Simulation summary

RPBE on r²SCAN geometries predicts that the recoil ejection of Hf from the surface of monoclinic HfO₂(1̄11):S (6.9 S per nm² in place of O, initially bare) (Hf atom 1.21 Å below the topmost atom, with 5 Hf-S bonds to the surface, recoil along the outward surface normal, 1.31 nm² cell, 0 K) (remark: not checked against measurements) has a vertical dissociation energy for removing a neutral hafnium atom at fixed geometry of 15.11 eV. ωB97X-D3(BJ) gives the gas-phase abstraction Ir(CH3NC(CH3)NCH3)(CO)₂ + H → Ir(CH₃NC(CH₃)NCH₂)(CO)₂ + H₂ (Me-amd: N,N'-dimethylacetamidinate) a Δ‡S at 298 K and 1 bar (doublet PES, referenced to separated reactants) of -96.0 J/(mol K) and a zero-point vibrational energy contribution to the enthalpy of activation from separated reactants along the doublet path of -5.6 kJ mol⁻¹. ωB97M-V/SMD//B3LYP-D4 with no outer waters predicts that the reaction of [Sb(OH)₆]⁻ with C₂H₅NO₂ in water to give [Sb(C₂H₄NO₂)(OH)₅]⁻ and H₂O (ligand, in any protonation state: glycinate) (remark: not checked against measurements, and ωB97M-V/SMD's mean absolute error on binding constants is 9.3 log units) has a log10(Keq) at T = 25 °C of -1.6 and a ΔrG° at 25 °C of 9.4 kJ mol⁻¹. r2SCAN gives an O atom (bonded to 1 In and 2 Ga; 2.48 Å from the defect) at an O vacancy holding one H (charge -1; as H on metal; the missing O was bonded to 1 In and 2 Ga; nearest metals Ga at 1.4 Å, Ga at 1.6 Å, In at 2.4 Å, Ga at 2.9 Å and Ga at 3.4 Å) in amorphous oxide of In and Ga in the atomic ratio 1:5 (remark: such values missed their lab check; a learned potential made the glass; metals trap two of the electrons, and in HSE06 such forms are almost never as stable as charge +1) a ¹⁷O QCC (C_Q) of 4.77 MHz and an EFG tensor asymmetry of 0.61. HSE06 gives Al_Ga-Fᵢ in wurtzite GaN in P6₃mc, #186 (charge 0, spin 1/2, about Cs symmetry, nucleus: Al with 1 F at 1.72 Å and 3 N at 1.87 to 1.88 Å, part of the defect, 3.11 Å from the atom with the most spin) (remark: this charge is never the stable one; the isotropic part lacks core polarization) an a_iso(²⁷Al) of -2.79 MHz and a ²⁷Al dipolar hyperfine coupling b (A∥ = a_iso + 2b) of 0.65 MHz. r2SCAN gives an In atom (bonded to 5 O; 3.57 Å from the defect) at interstitial H (charge -1; as H on metal; nearest metals In at 1.8 Å, In at 3.0 Å, Ga at 3.1 Å, Ga at 3.2 Å and Ga at 3.2 Å) in amorphous indium gallium zinc oxide with an atomic ratio of In:Ga:Zn = 1:4:1 (remark: not checked against measurements; a learned potential made the glass; usually not the lowest form at this charge; includes a lasting rearrangement of the glass; without the cell's charged background, about 0.2 eV higher per unit of positive charge; with the core hole its sign may differ) an initial-state In 1s core-level shift (CLS) from the mean In binding energy in the defect-free film of 0.36 eV and an In 1s binding energy shift in the initial-state approximation, relative to the same atom without the defect of -0.23 eV. r2SCAN gives Br segregated at the Σ5 (310)[001] symmetric tilt grain boundary in bcc Mo (Mo-site substitution at the loosest site, GB area per solute 0.78 nm²) (remark: this method missed its lab check) an E_seg vs. substitutional solute in bulk Mo (E_seg < 0: segregation favored) of -1.56 eV. r2SCAN gives substitutional Si on the Sb site at the Ga-core 90° Shockley partial in GaSb in F4̄3m, #216 (Burgers vector 1/6⟨112⟩, line along ⟨110⟩, glide plane (111), core structure: glide set, with the double-period reconstruction, one defect per 17.3 Å of line) (remark: not checked against measurements; includes the potential of a charged line, which depends on the cell) a (+1/-1) transition level above the bulk valence band maximum for the defect at the dislocation core of 0.10 eV. rev-vdW-DF2//r²SCAN+rVV10 predicts that the ligand transfer O* + MoF6 → O-MoF5* + F*, which hands F to a top Ti atom (originally bonded to 5 O) on clean TiO₂(110) (rutile) (lateral cell area of 1.15 nm²) (remark: not checked against measurements; its electronic state is in doubt; sensitive to the slab's thickness) has a pre-reaction adsorption energy, negative for a bound state of -0.57 eV. optB88-vdW//rev-vdW-DF2 gives CHNH₂* dissociating to CNH₂* + H* on Al/Cu-terminated η2-CuAl(001) (b < c < a) (remark: not checked against measurements) a ΔE_rxn (species adsorbed separately) of 0.91 eV. BEEF-vdW on rev-vdW-DF2 geometries predicts that an ordered monolayer of the thiol C10H5F17S (R-SH → RS* + H*, R = 1H,1H,2H,2H-perfluorodecyl, H* on a surface anion) on bare Ga₂O₃(010) in its β phase (areal density 2.91 nm⁻², 2-molecule supercell) (remark: not checked against measurements; the uncoated surface has a lower, rebuilt form) has a per-molecule reaction energy ΔEr (from the uncoated surface and gaseous reactant, ΔEr < 0 favorable) of -2.83 eV. HSE06 (partly with r²SCAN force constants) + T-matrix and Boltzmann transport predicts that the Ruᵢ defect in diamond cubic Si in Fd3̄m, #227 (neutral charge state, spin moment 2 μB, defect density 1×10²⁰ cm⁻³) (remark: the same calculation in r2SCAN missed its lab check; leaves out scattering by the defect's spin or reorientation; from a small supercell, whose images affect the defect strongly) has a relative decrease in lattice thermal conductivity κL at 300 K of 58 % and a defect-induced thermal resistivity at 300 K of 8.0 m K/kW. RPBE on rescaled r²SCAN geometries gives an additional Br atom in a-Ta₂N (mean of the supercells, without zero-point correction) (remark: not checked against measurements; a cell of the glass isn't fully settled; the settled glass's own saddles weren't calculated, which makes the barrier unsure; an unconverged hop may be higher; for H in metallic glasses such barriers are mostly above the measured ones; a learned potential made the glass) a per-atom activation energy of the permeation coefficient with Br₂ gas as the reference state of 4.54 eV. PBEsol gives AlN (wurtzite), Mg content 16.7% and Hf content 16.7% of cation sites ((0001) thin film, in-plane biaxial strain +3%, one Al₃₂Mg₈Hf₈N₄₈ quasirandom supercell, homogeneous ferroelectric switching along the path through the planar h-BN-like configuration) (remark: not checked against measurements) a ferroelectric switching barrier of 60.1 meV per formula unit, an energy difference between the reversed and initial states at fixed dopant positions of -6.3 meV per formula unit and a ferroelectric polarization Ps along c, half of the total reversal 2P_s of 91.7 μC/cm². binary-encounter-Bethe (BEB) theory on Hartree-Fock orbitals with an ωB97M-V threshold gives gaseous IrCp(CO)(thf) (name: carbonyl(cyclopentadienyl)(tetrahydrofuran)iridium) (remark: not checked against measurements) a Maxwell-averaged electron ionisation rate coefficient ⟨σv⟩ at Te = 2 eV of 2.1e-15 m³/s, a Maxwell-averaged electron ionisation rate coefficient ⟨σv⟩ at Te = 3 eV of 1.1e-14 m³/s, a Maxwell-averaged electron ionisation rate coefficient ⟨σv⟩ at Te = 5 eV of 5e-14 m³/s and a Maxwell-averaged electron ionisation rate coefficient ⟨σv⟩ at Te = 10 eV of 2.3e-13 m³/s. HSE06 gives a near-interface Si dangling bond backed by three O, SiO₂ on Si₀.₇₅Ge₀.₂₅(110) strained to Si (4.3 Å into the amorphous SiO2 from interface 2, total charge 0, reaction: Si-Cl + H2O → Si-OH + HCl) (remark: one path at one site in one model; an end point may not be fully relaxed; the path dips below its start; not checked against measurements) a forward reaction barrier of 1.02 eV and an EFS − EIS of 0.53 eV. rev-vdW-DF2 gives the elementary step SiH₂I₂* → SiHI₂* + H* on the Co/Si-terminated CoSi(100) surface precovered by 2.6 acac nm⁻² (1.56 nm² cell, acac: acetylacetonate) (remark: this method missed its lab check on clean surfaces' barriers) a reverse activation barrier from the separately adsorbed products of 0.34 eV and an apparent activation barrier, referenced to the gas-phase reactant of -0.92 eV. RPBE predicts that a Ga DB (As_2O back-bonded) near Al₂O₃/In₀.₅Ga₀.₅As(001) with cation termination (0.5 Å into the In0.5Ga0.5As from interface 1, the upper cation-terminated (001) face of In0.5Ga0.5As against Al2O3, total charge 0, reaction: Ga-H + H′2 → Ga-H′ + HH′) (remark: one path at one site in one model; not checked against measurements) has a forward reaction barrier of 1.17 eV, a barrier height for the reverse reaction of 1.24 eV and an EFS − EIS of -0.07 eV. ωB97M-V/SMD//B3LYP-D4 predicts that the aqueous cleavage of the Si-O bond of Si(OH)3-OTi(OH)3 (a cluster model of a silicate of Ti) by HF2⁻ (3 further explicit waters, etchant at 1 mol/L, associative path) (remark: this method missed its lab check; the metal has fewer neighbors than in many solids, so may react far more easily than its film; the metal may hold too few waters; forms with a further bridge, which can be much lower, were left out) has a free energy of activation ΔG_act (25 °C, max. rise from reactants or any prior minimum) of 34.8 kJ mol⁻¹ and a log10 of the pseudo-first-order Eyring rate constant per bond in s⁻¹ at 25 °C and 1 mol/L etchant of 6.7. RPBE gives H diffusion along the Σ9 (221)[1-10] symmetric tilt grain boundary in fcc Ir (remark: the same calculation in r2SCAN missed its lab check) a substitutional H energy relative to the most stable H site there of 1.10 eV and an E(H_i) − E(most stable H state there) of 0.00 eV. r2SCAN gives a Zn atom (bonded to 4 O; 3.19 Å from the defect) at interstitial H (charge -1; as H on metal; nearest metals Ga at 1.7 Å, In at 1.9 Å, In at 2.3 Å, Zn at 3.2 Å and Ga at 3.5 Å) in amorphous indium gallium zinc oxide with an atomic ratio of In:Ga:Zn = 3:1:2 (remark: not checked against measurements; a learned potential made the glass; usually not the lowest form at this charge; without the cell's charged background, about 0.2 eV higher per unit of positive charge; with the core hole its sign may differ) an initial-state Zn 1s core-level shift (CLS) from the mean Zn binding energy in the defect-free film of 0.00 eV and a Zn 1s binding energy shift in the initial-state approximation, relative to the same atom without the defect of -0.02 eV. PBEsol on r²SCAN geometries predicts that Ge on W's site in W2C in P-31m (rich limits set by the pure elements or spontaneous vacancies, ignoring other compounds) (remark: not checked against measurements) has a solution energy of Ge under W-rich conditions, relative to bulk Ge of 2.80 eV and a solution energy of Ge under C-rich conditions, relative to bulk Ge of 2.70 eV. ωB97M-V without VV10//ωB97X-D3(BJ) gives gaseous Mo(vtms)(CO)5 (name: pentacarbonyl(vinyltrimethylsilane)molybdenum) (remark: not checked against measurements) an electronic contribution to the mean static polarizability of 31.2 Å³. r²SCAN+rVV10 gives the reaction Si-N + H2S → Si-SH + H-N of one molecule with one Si-N bond in Si₂N₂O (amorphous) (transition state (‡), representative 1.73 Å Si–N bond, Si with 1 O and 3 N, departing N with 3 Si at 108° and 111° to the bond) (remark: a learned potential made the glass; the attacked bond doesn't fully break) a net atomic charge on the attacked Si (Bader) of 3.12 e, a net Bader charge on the departing N of -2.14 e, a net Bader charge on the reacting molecule's S of -0.41 e and an atoms-in-molecules (AIM) net charge of the transferred hydrogen of 0.35 e.